First-principles data

We ran PW6B95-D3(BJ)//ωB97X-D3(BJ) on the gas-phase reaction HfI4 + Si(OH)3(Si(OH)3) → Hf(Si(OH)3)I3 + SiI(OH)3 (second reactant: a molecular model of an oxygen vacancy, which is an Si-Si bond; surface modeled: silica) (remark: not checked against measurements; the saddle lies below the separated products; another of the model's groups binds in the highest saddle, which may lie too low) and found that its enthalpic barrier at 298 K from infinitely separated reactants along the singlet reaction path is 35.9 kJ/mol.